Relaxed structures from a DFT study of interstitial N near the interface of SiO2 on Si3N4

They can include metastable forms and reference structures, such as a clean host or a free molecule. Learned potentials proposed many of the starting structures, and made any amorphous part.

A periodic cell (H11N82O75Si97, net moment 1 μB), relaxed in r2SCAN:
265
Lattice="11.3 0 0 0 11.3 0 0.0291 0.0511 25.4063" pbc="T T T"
O 6.316 10.138 0.103
Si 6.882 8.617 0.219
N 1.821 6.476 0.307
Si 3.225 9.725 0.267
O 10.509 10.589 0.302
O 8.999 5.912 0.368
N 10.734 7.866 0.396
Si 9.649 2.258 0.665
O 4.995 5.928 0.781
N 4.197 8.364 0.784
N 1.683 9.264 0.834
O 11.098 2.962 0.91
Si 1.161 2.021 1.037
N 3.788 11.146 1.036
Si 6.131 4.811 1.077
Si 5.522 10.915 1.242
N 8.318 3.104 1.261
Si 3.493 3.832 1.295
Si 10.026 6.632 1.391
N 6.281 1.044 1.577
O 2.567 2.544 1.645
N 5.101 3.518 1.703
N 9.277 0.874 1.813
N 6.642 7.966 1.808
Si 1.56 6.148 1.933
Si 10.629 11.125 1.862
Si 7.787 1.6 2.041
N 11.236 5.532 1.957
N 0.673 0.891 2.193
N 2.738 4.97 2.309
Si 5.042 8.417 2.344
N 7.124 5.29 2.424
Si 1.317 9.183 2.535
Si 5.53 2.156 2.69
Si 8.059 3.9 2.773
N 10.996 9.766 2.833
N 5.212 10.058 2.76
Si 3.758 11.015 2.829
Si 7.417 6.937 2.938
N 9.173 7.126 2.889
H 10.279 9.052 2.922
N 1.52 7.544 3.06
N 7.092 2.549 3.38
Si 11.014 4.642 3.4
H 3.655 6.88 3.449
N 2.382 10.19 3.456
N 4.304 1.255 3.564
N 0.892 3.43 3.704
N 9.529 3.888 3.679
N 4.425 7.493 3.667
Si 0.697 1.7 3.802
Si 2.405 4.23 3.813
H 9.695 1.785 4.088
N 10.477 1.274 4.461
Si 9.698 6.765 4.536
N 11.192 6.016 4.605
N 6.853 7.373 4.571
N 2.429 5.633 4.728
Si 1.383 6.907 4.717
N 1.945 1.125 4.854
N 3.48 3.496 4.927
Si 3.511 1.828 5.024
H 7.54 2.531 5.085
N 8.523 5.584 5.147
Si 5.262 7.221 5.141
Si 1.886 10.694 5.053
Si 9.172 4.067 5.408
N 0.348 10.393 5.706
Si 10.317 0.31 5.81
N 8.197 2.769 5.846
N 9.286 7.826 5.849
Si 3.358 4.939 5.923
Si 7.818 6.865 5.921
N 4.88 5.686 5.987
N 1.89 7.622 6.243
N 3.057 10.088 6.164
H 5.617 10.68 6.152
H 11.09 4.877 6.333
N 8.928 10.711 6.284
N 5.081 8.279 6.545
N 4.149 1.448 6.575
N 10.361 4.226 6.602
Si 3.371 8.493 6.828
Si 4.358 11.028 6.801
Si 9.293 9.116 6.921
N 10.784 0.826 7.345
Si 7.553 2.615 7.386
N 2.397 5.022 7.39
Si 5.801 5.284 7.395
N 7.018 6.565 7.389
Si 0.395 10.623 7.423
N 6.078 3.573 7.486
N 6.843 1.036 7.585
Si 1.908 6.668 7.746
N 7.664 9.2 7.728
Si 7.909 10.948 7.694
Si 4.784 2.417 7.901
Si 6.329 8.136 7.861
N 10.769 9.273 7.994
Si 10.378 3.752 8.216
N 1.615 0.174 8.346
N 0.708 3.063 8.344
N 3.229 7.58 8.327
N 4.23 10.431 8.434
N 8.932 2.799 8.457
Si 0.469 1.427 8.562
N 5.868 1.332 8.705
Si 2.152 3.891 8.67
N 4.936 5.468 8.849
N 0.652 6.863 8.936
N 3.48 2.845 9.014
N 8.653 11.28 9.185
Si 0.285 8.517 9.294
Si 2.753 10.72 9.349
Si 4.348 6.933 9.467
N 5.669 8.05 9.504
Si 5.146 0.064 9.56
Si 9.198 1.564 9.617
N 10.334 4.768 9.588
H 5.317 4.865 9.569
N 1.775 9.402 9.88
N 10.839 1.263 10.021
H 9.431 4.89 10.024
N 1.841 4.739 10.166
Si 0.352 5.649 10.202
N 3.731 0.512 10.436
N 6.341 10.535 10.37
Si 3.255 2.167 10.677
Si 7.856 11.242 10.68
N 10.922 8.63 10.877
Si 5.887 8.991 10.923
N 8.209 1.655 11.014
H 8.824 6.973 11.041
N 3.917 6.452 11.071
N 1.733 1.818 11.324
Si 3.027 4.971 11.382
Si 0.29 0.974 11.514
Si 1.167 9.207 11.462
N 3.829 3.458 11.735
N 11.216 6.192 11.817
Si 10.002 7.479 11.76
O 7.067 8.67 12.007
N 4.481 9.085 11.966
N 0.878 10.727 12.202
N 8.577 10.812 12.217
Si 3.755 7.579 12.364
N 2.032 8.003 12.434
Si 8.846 1.225 12.537
N 10.503 1.639 12.709
O 2.275 5.392 12.781
Si 1.167 6.572 12.936
O 5.652 4.672 13.046
Si 7.391 9.93 13.038
N 6.019 11.036 13.095
Si 4.515 3.52 13.343
N 9.622 8.118 13.311
Si 4.555 10.19 13.346
H 10.238 8.891 13.546
O 3.175 11.025 13.54
O 7.881 1.664 13.77
O 5.258 2.171 13.766
N 4.635 6.989 13.812
Si 1.586 10.761 13.769
O 7.456 6.72 13.933
Si 6.014 5.931 13.99
Si 6.387 1.096 14.069
Si 11.29 1.946 14.174
O 1.091 3.124 14.209
O 0.793 6.833 14.505
Si 8.421 7.916 14.524
O 0.813 0.603 14.572
O 1.296 9.435 14.64
O 3.524 3.78 14.652
N 7.563 9.415 14.677
N 4.822 9.506 14.934
O 10.2 2.261 15.299
Si 4.458 7.888 15.277
Si 2.168 3.291 15.427
O 6.204 5.162 15.414
Si 1.426 8.029 15.426
O 6.334 0.463 15.569
Si 6.262 10.12 15.684
O 2.955 7.678 15.797
O 9.124 7.732 15.967
O 2.365 1.849 16.213
O 5.531 7.384 16.407
O 1.463 4.333 16.502
Si 6.282 5.986 16.795
Si 10.214 1.976 16.879
O 10.412 5.712 16.86
O 0.739 8.217 16.871
O 8.723 1.501 17.198
O 0.057 0.913 17.265
Si 1.665 0.861 17.35
Si 9.271 6.781 17.264
O 6.156 9.885 17.298
O 7.766 6.166 17.42
O 1.955 10.537 17.439
Si 0.158 4.634 17.459
O 10.576 3.307 17.696
O 5.423 5.125 17.816
Si 1.194 9.226 18.075
O 4.669 2.748 18.354
Si 7.937 1.759 18.572
O 7.252 3.228 18.59
O 6.799 0.673 18.745
O 2.245 1.533 18.71
O 9.679 7.51 18.667
O 11.092 9.713 18.736
Si 5.815 10.725 18.65
O 4.353 0.112 18.769
Si 5.771 3.871 18.755
O 0.567 5.151 18.921
Si 3.809 1.604 19.117
O 2.077 8.359 19.159
Si 9.98 8.852 19.544
O 9.021 1.488 19.73
O 8.559 9.583 19.773
O 6.022 9.813 19.98
O 5.713 4.548 20.216
O 3.837 6.537 20.196
Si 0.727 4.977 20.517
Si 2.507 7.453 20.458
O 3.905 2.095 20.654
O 1.819 3.795 20.706
Si 7.377 9.827 20.874
O 1.327 6.433 20.961
O 10.614 8.744 21.046
Si 4.825 5.584 21.087
Si 8.959 0.983 21.263
O 10.643 4.548 21.306
Si 3.115 3.226 21.493
O 7.668 11.305 21.528
O 10.247 0.07 21.602
O 2.897 8.463 21.676
O 3.953 4.534 21.974
O 5.799 6.507 21.966
O 7.3 8.679 22.012
O 8.944 2.402 22.052
Si 10.851 9.963 22.12
O 1.131 10.269 22.342
Si 10.036 3.539 22.467
O 2.65 2.43 22.794
Si 6.823 7.372 22.863
Si 2.201 9.202 22.923
O 11.279 2.655 22.98
O 8.106 6.456 23.263
O 10.139 9.464 23.477
Si 1.4 2.913 23.663
O 9.349 4.308 23.723
O 1.446 4.597 23.73
O 1.284 8.136 23.744
O 3.69 6.535 23.968
O 3.237 9.814 24.022
Si 8.34 5.353 24.44
N 6.124 7.767 24.376
Si 2.548 5.492 24.541
H 9.557 1.801 24.709
O 1.501 1.852 24.887
O 6.92 4.768 25.013
Si 4.707 7.16 25.108
Si 9.97 9.268 25.064
O 3.37 4.231 25.15
Si 1.086 7.985 25.338
O 8.455 8.876 25.332

A periodic cell (H11N82O75Si97, charge -1), relaxed in r2SCAN:
265
Lattice="11.3 0 0 0 11.3 0 0.0291 0.0511 25.4063" pbc="T T T"
O 6.327 10.182 0.073
Si 6.894 8.659 0.188
N 1.836 6.524 0.316
Si 3.237 9.775 0.259
O 10.516 10.63 0.312
O 9.031 5.947 0.355
N 10.744 7.913 0.399
Si 9.668 2.297 0.672
N 4.212 8.408 0.743
O 5.006 5.965 0.751
N 1.702 9.314 0.846
O 11.118 3.004 0.903
Si 1.178 2.062 1.044
N 3.806 11.193 1.023
Si 6.145 4.855 1.066
Si 5.54 10.954 1.225
N 8.339 3.148 1.259
Si 3.504 3.882 1.304
Si 10.039 6.676 1.398
N 6.305 1.081 1.566
O 2.581 2.593 1.645
N 5.116 3.56 1.686
N 9.297 0.92 1.817
N 6.663 8.005 1.766
Si 1.574 6.196 1.947
Si 10.648 11.17 1.875
Si 7.806 1.646 2.045
N 11.254 5.578 1.956
N 0.698 0.931 2.194
N 2.756 5.017 2.324
Si 5.059 8.443 2.307
N 7.136 5.338 2.404
Si 1.346 9.237 2.557
Si 5.546 2.198 2.675
N 5.227 10.084 2.729
Si 8.07 3.952 2.77
N 11.02 9.813 2.842
Si 3.782 11.06 2.824
Si 7.426 6.989 2.926
N 9.181 7.172 2.879
H 10.306 9.099 2.947
N 1.53 7.593 3.065
H 3.713 6.819 3.323
N 7.102 2.597 3.369
Si 11.023 4.703 3.409
N 4.319 1.308 3.54
N 2.417 10.24 3.476
N 4.444 7.466 3.575
N 0.897 3.481 3.697
N 9.532 3.965 3.679
Si 0.728 1.749 3.808
Si 2.409 4.274 3.834
H 9.735 1.876 4.142
N 10.511 1.316 4.454
Si 9.684 6.824 4.548
N 6.854 7.431 4.531
N 11.186 6.078 4.598
N 2.417 5.676 4.743
Si 1.382 6.96 4.728
N 1.981 1.185 4.855
Si 3.556 1.869 5.034
N 3.475 3.537 4.951
H 7.57 2.599 5.086
Si 5.254 7.224 5.077
Si 1.942 10.762 5.091
N 8.507 5.666 5.167
Si 9.178 4.162 5.411
H 5.587 10.809 5.38
N 0.403 10.441 5.721
Si 10.367 0.35 5.804
N 8.235 2.847 5.831
N 9.29 7.897 5.835
Si 3.362 4.993 5.939
Si 7.785 6.966 5.947
N 4.881 5.718 5.96
N 1.875 7.695 6.243
N 3.116 10.199 6.209
N 8.978 10.761 6.245
H 11.116 4.94 6.341
N 5.012 8.337 6.367
N 4.279 1.435 6.53
Si 4.663 10.993 6.506
N 10.385 4.287 6.592
Si 3.358 8.58 6.788
Si 9.297 9.17 6.921
N 10.802 0.872 7.34
Si 7.575 2.707 7.365
N 2.394 5.096 7.404
Si 5.825 5.405 7.388
N 6.939 6.737 7.374
Si 0.426 10.668 7.442
N 6.896 1.119 7.473
N 6.107 3.665 7.475
Si 7.937 11.025 7.633
N 7.697 9.289 7.686
Si 1.929 6.755 7.762
Si 6.121 8.576 7.82
Si 4.853 2.44 7.864
N 10.781 9.331 8.015
N 5.184 10.233 7.968
Si 10.395 3.804 8.205
N 0.716 3.105 8.346
N 3.248 7.691 8.322
N 1.618 0.21 8.38
N 8.941 2.87 8.462
Si 0.456 1.472 8.576
N 5.987 1.389 8.658
Si 2.172 3.929 8.66
N 4.908 5.525 8.826
N 3.522 2.885 8.966
N 0.703 6.948 8.986
N 8.606 0.07 9.165
Si 0.259 8.585 9.341
Si 5.323 11.254 9.3
H 5.274 4.893 9.527
Si 4.361 6.991 9.469
N 5.644 8.111 9.547
Si 9.169 1.632 9.627
N 10.347 4.844 9.556
H 9.428 5.037 9.927
Si 2.333 11.125 9.873
N 10.802 1.306 10.035
N 1.675 9.542 10.04
N 3.933 0.448 10.125
N 1.83 4.749 10.161
Si 0.37 5.689 10.199
N 6.357 10.557 10.436
Si 3.327 2.064 10.561
Si 7.853 11.272 10.681
N 1.861 1.242 10.942
N 10.839 8.581 10.905
N 8.211 1.688 11.049
Si 5.861 9.026 10.956
N 3.889 6.449 11.072
H 8.768 6.87 11.113
Si 3.008 4.946 11.371
Si 0.277 0.916 11.502
Si 1.045 9.167 11.579
N 3.712 3.35 11.744
N 11.206 6.158 11.843
Si 9.955 7.411 11.789
N 4.447 9.092 12.012
O 7.031 8.672 12.056
N 8.566 10.826 12.232
Si 3.721 7.579 12.365
N 0.679 10.637 12.361
Si 8.859 1.232 12.55
N 1.988 7.968 12.478
N 10.538 1.651 12.719
O 2.272 5.35 12.789
O 5.561 4.666 13.01
Si 1.155 6.522 12.965
Si 7.368 9.945 13.045
N 5.987 11.037 13.142
Si 4.465 3.477 13.33
N 9.594 8.074 13.337
Si 4.514 10.19 13.375
H 10.175 8.888 13.524
O 3.106 11.004 13.547
O 7.897 1.648 13.804
O 5.272 2.18 13.789
N 4.601 6.984 13.821
Si 1.52 10.711 13.837
O 7.41 6.698 13.943
Si 5.961 5.91 13.971
Si 6.391 1.095 14.094
Si 11.293 1.912 14.203
O 1.131 3.055 14.19
O 0.8 6.77 14.547
Si 8.374 7.902 14.528
O 0.779 0.567 14.667
O 3.518 3.754 14.671
O 1.313 9.388 14.731
N 7.54 9.413 14.689
N 4.783 9.507 14.969
O 10.224 2.3 15.327
Si 4.448 7.877 15.287
Si 2.167 3.26 15.436
O 6.163 5.123 15.39
Si 1.434 7.963 15.471
O 6.327 0.465 15.601
Si 6.242 10.118 15.689
O 2.964 7.623 15.851
O 9.069 7.713 15.981
O 2.365 1.834 16.248
O 5.55 7.369 16.392
O 1.428 4.302 16.492
Si 6.264 5.952 16.767
Si 10.208 1.986 16.902
O 10.394 5.704 16.87
O 0.746 8.153 16.919
O 8.713 1.501 17.191
O 0.041 0.92 17.307
Si 9.235 6.757 17.267
O 6.142 9.874 17.309
Si 1.649 0.847 17.373
O 7.746 6.102 17.413
Si 0.143 4.629 17.466
O 1.933 10.523 17.454
O 10.554 3.311 17.738
O 5.385 5.112 17.791
Si 1.187 9.204 18.089
O 4.641 2.743 18.359
Si 7.918 1.762 18.559
O 7.226 3.226 18.56
O 6.786 0.673 18.744
O 2.227 1.512 18.74
Si 5.747 3.869 18.738
O 9.631 7.494 18.674
O 11.077 9.687 18.732
Si 5.804 10.723 18.651
O 4.341 0.107 18.777
O 0.583 5.16 18.916
Si 3.794 1.596 19.131
O 2.085 8.374 19.186
Si 9.954 8.84 19.538
O 9.002 1.513 19.721
O 8.547 9.603 19.75
O 6.013 9.825 19.991
O 5.717 4.556 20.195
O 3.849 6.546 20.199
Si 0.741 4.985 20.513
Si 2.522 7.461 20.474
O 3.908 2.092 20.666
O 1.839 3.808 20.702
Si 7.38 9.843 20.866
O 1.337 6.44 20.966
O 10.581 8.743 21.045
Si 4.844 5.593 21.081
Si 8.966 0.998 21.251
O 10.655 4.555 21.295
Si 3.129 3.239 21.498
O 7.676 11.319 21.523
O 10.257 0.081 21.563
O 2.918 8.464 21.694
O 5.829 6.512 21.948
O 8.965 2.411 22.049
O 3.979 4.541 21.97
O 7.324 8.689 21.994
Si 10.856 9.976 22.098
O 1.142 10.271 22.285
Si 10.052 3.553 22.467
O 2.663 2.46 22.806
Si 6.844 7.387 22.851
Si 2.208 9.23 22.92
O 11.3 2.679 22.978
O 8.129 6.479 23.253
O 10.169 9.516 23.476
Si 1.414 2.949 23.675
O 9.361 4.33 23.711
O 1.452 4.634 23.729
O 1.291 8.182 23.758
O 3.689 6.565 23.951
O 3.23 9.875 24.009
N 6.132 7.803 24.345
Si 8.363 5.382 24.439
Si 2.548 5.535 24.549
H 9.576 1.84 24.715
O 1.516 1.886 24.893
O 6.939 4.805 25.001
Si 4.715 7.198 25.081
Si 9.985 9.313 25.064
O 3.365 4.272 25.157
O 8.463 8.915 25.278
Si 1.1 8.036 25.356

A periodic cell (H11N82O75Si97, charge -3), relaxed in r2SCAN:
265
Lattice="11.3 0 0 0 11.3 0 0.0291 0.0511 25.4063" pbc="T T T"
O 6.336 10.138 0.112
Si 6.899 8.616 0.242
N 1.844 6.481 0.332
Si 3.249 9.731 0.297
O 10.529 10.586 0.308
O 9.026 5.926 0.357
N 10.753 7.862 0.397
Si 9.679 2.261 0.676
O 5.015 5.922 0.778
N 4.22 8.367 0.798
O 11.137 2.955 0.896
N 1.707 9.27 0.856
Si 1.194 2.008 1.047
Si 6.155 4.81 1.092
N 3.816 11.149 1.055
N 8.357 3.121 1.258
Si 3.515 3.83 1.311
Si 5.548 10.919 1.26
Si 10.044 6.633 1.411
N 6.305 1.052 1.569
O 2.607 2.526 1.629
N 5.125 3.517 1.705
N 9.296 0.876 1.791
N 6.662 7.957 1.816
Si 10.654 11.132 1.882
Si 7.811 1.617 2.04
N 11.252 5.523 1.961
Si 1.574 6.143 1.964
N 0.713 0.875 2.188
N 2.747 4.954 2.316
N 7.153 5.297 2.415
Si 5.07 8.418 2.376
Si 1.355 9.191 2.576
Si 5.556 2.154 2.713
Si 8.092 3.91 2.792
N 11.025 9.765 2.829
N 5.251 10.062 2.765
N 9.194 7.157 2.875
Si 3.8 11.029 2.875
Si 7.437 6.936 2.977
H 10.308 9.063 2.978
N 1.537 7.542 3.073
N 7.118 2.559 3.356
Si 11.037 4.631 3.424
H 3.639 6.919 3.475
N 2.435 10.183 3.484
N 4.348 1.262 3.6
N 0.919 3.412 3.697
N 9.555 3.885 3.688
N 4.443 7.492 3.677
Si 0.745 1.68 3.832
Si 2.429 4.216 3.841
H 9.768 1.883 4.201
N 10.508 1.234 4.425
Si 9.714 6.766 4.531
N 11.206 6.007 4.591
N 6.849 7.422 4.577
N 2.448 5.628 4.73
Si 1.398 6.896 4.751
N 2.005 1.117 4.861
N 3.496 3.492 4.946
N 8.477 5.622 5.022
Si 3.572 1.829 5.127
H 7.588 2.526 5.072
Si 1.952 10.689 5.113
Si 5.262 7.219 5.178
Si 9.133 4.138 5.432
N 0.406 10.366 5.685
Si 10.346 0.236 5.767
N 8.171 2.871 5.831
Si 7.829 6.875 5.924
N 9.341 7.752 5.878
Si 3.36 4.931 5.96
N 4.879 5.682 5.989
H 5.522 10.621 6.006
N 3.08 10.093 6.242
N 9.02 10.568 6.168
N 1.894 7.618 6.253
H 10.937 5.097 6.482
N 5.074 8.262 6.572
N 4.155 1.466 6.677
N 10.234 4.401 6.678
Si 3.373 8.5 6.867
Si 9.326 9.072 6.928
Si 4.437 11.067 6.864
N 6.913 0.887 7.05
N 10.772 0.802 7.29
Si 7.441 2.439 7.314
N 2.353 5.012 7.386
Si 5.815 5.217 7.395
N 7.02 6.525 7.371
Si 0.401 10.621 7.418
N 6.033 3.527 7.451
Si 7.874 10.954 7.486
N 7.676 9.151 7.64
Si 1.889 6.652 7.765
Si 6.346 8.113 7.86
N 10.781 9.264 7.977
Si 4.784 2.424 8.14
Si 10.243 3.757 8.244
N 0.573 3.084 8.327
N 3.215 7.561 8.346
N 1.581 0.178 8.353
N 8.857 2.747 8.412
N 4.262 10.549 8.498
Si 0.41 1.427 8.553
Si 2.034 3.88 8.683
N 4.944 5.442 8.847
N 0.583 6.853 8.895
N 3.3 2.837 9.037
N 8.524 11.261 9.069
N 5.666 1.72 9.348
Si 0.272 8.511 9.278
Si 2.731 10.738 9.374
Si 9.14 1.501 9.538
Si 4.348 6.898 9.471
N 5.662 8.029 9.497
H 5.256 4.788 9.557
N 10.218 4.808 9.607
Si 5.058 0.262 9.714
N 1.743 9.38 9.861
N 10.762 1.173 9.971
N 1.779 4.827 10.133
H 9.421 4.692 10.216
Si 0.274 5.659 10.184
N 6.238 10.565 10.426
N 3.55 0.427 10.571
Si 7.768 11.243 10.584
Si 3.081 2.118 10.72
N 10.879 8.628 10.848
Si 5.819 9.013 10.894
N 8.19 1.622 10.962
H 8.758 6.997 11.037
N 3.886 6.434 11.075
N 1.573 2.063 11.347
Si 2.953 4.948 11.364
Si 1.113 9.241 11.443
Si 0.298 1.079 11.457
N 3.784 3.471 11.734
Si 9.953 7.497 11.729
N 11.145 6.202 11.816
O 6.978 8.647 12.009
N 4.423 9.072 11.97
N 0.8 10.728 12.197
N 8.515 10.781 12.151
Si 3.695 7.569 12.345
N 1.978 8.014 12.439
Si 8.81 1.181 12.467
N 10.44 1.63 12.686
O 2.215 5.41 12.775
Si 1.107 6.586 12.914
Si 7.325 9.94 12.978
O 5.651 4.673 13.056
N 5.953 11.036 13.113
Si 4.479 3.53 13.294
N 9.593 8.144 13.291
Si 4.487 10.193 13.321
H 10.139 8.988 13.446
O 3.12 11.018 13.584
O 7.845 1.636 13.719
Si 1.517 10.779 13.725
O 5.223 2.199 13.792
N 4.599 6.985 13.821
Si 6.348 1.11 14.037
Si 5.982 5.942 13.98
O 7.432 6.731 13.957
Si 11.247 1.956 14.112
O 1.01 3.171 14.236
O 0.743 6.842 14.504
Si 8.394 7.955 14.492
O 0.793 0.641 14.566
O 3.493 3.805 14.639
N 7.531 9.442 14.644
O 1.225 9.473 14.66
N 4.784 9.514 14.934
O 10.161 2.248 15.273
Si 4.418 7.901 15.265
Si 2.136 3.322 15.389
O 6.178 5.187 15.424
Si 1.382 8.053 15.391
O 6.308 0.491 15.561
Si 6.233 10.147 15.629
O 2.909 7.704 15.787
O 9.095 7.772 15.954
O 2.351 1.887 16.207
O 5.464 7.4 16.438
O 1.451 4.361 16.507
Si 10.205 1.984 16.84
Si 6.251 6.021 16.788
O 10.377 5.736 16.858
O 0.721 8.224 16.871
O 8.725 1.494 17.207
Si 9.242 6.818 17.238
O 0.048 0.936 17.273
Si 1.658 0.883 17.314
O 6.166 9.911 17.27
Si 0.132 4.651 17.43
O 7.736 6.212 17.426
O 1.95 10.556 17.433
O 10.547 3.324 17.662
O 5.429 5.143 17.834
Si 1.194 9.238 18.051
O 4.687 2.757 18.357
Si 7.947 1.764 18.574
O 7.266 3.238 18.605
Si 5.827 10.734 18.618
O 2.251 1.538 18.69
O 9.664 7.535 18.656
O 11.104 9.727 18.745
O 4.364 0.12 18.763
O 6.803 0.687 18.768
Si 5.785 3.885 18.753
O 0.529 5.155 18.909
Si 3.81 1.611 19.097
O 2.08 8.379 19.155
Si 9.986 8.864 19.536
O 9.027 1.494 19.741
O 8.572 9.608 19.778
O 6.032 9.821 19.958
O 5.722 4.555 20.223
O 3.842 6.554 20.195
Si 2.507 7.47 20.45
Si 0.718 4.985 20.496
O 3.895 2.103 20.639
O 1.817 3.808 20.684
O 1.327 6.44 20.939
Si 7.377 9.835 20.865
O 10.613 8.745 21.044
Si 4.829 5.596 21.084
Si 8.968 0.982 21.269
O 10.645 4.552 21.302
Si 3.107 3.238 21.476
O 7.67 11.309 21.534
O 10.253 0.064 21.61
O 2.893 8.465 21.683
O 3.948 4.545 21.957
O 5.801 6.516 21.967
O 7.296 8.682 22
O 8.962 2.4 22.062
Si 10.857 9.955 22.13
O 1.138 10.261 22.349
Si 10.05 3.545 22.474
O 2.652 2.446 22.781
Si 6.826 7.379 22.874
Si 2.211 9.201 22.947
O 11.302 2.673 22.979
O 8.109 6.459 23.257
O 10.15 9.459 23.485
Si 1.419 2.928 23.68
O 9.356 4.324 23.711
O 1.466 4.61 23.74
O 1.3 8.138 23.768
O 3.704 6.54 23.981
O 3.249 9.82 24.037
N 6.134 7.776 24.381
Si 8.352 5.363 24.45
Si 2.566 5.5 24.572
H 9.585 1.824 24.709
O 1.529 1.852 24.883
O 6.934 4.774 25.009
Si 4.722 7.166 25.128
Si 9.989 9.266 25.083
O 3.385 4.23 25.159
O 8.467 8.872 25.318
Si 1.109 7.993 25.371
